First-principles data

| formula | symmetry | case | method | calculated bandgap [eV] |
|---|---|---|---|---|
| monoclinic ordered Mg0.25Hg0.75S | C2/m | lattice parameters set to MgHg3Se4 values | SCAN0 | 2.27 |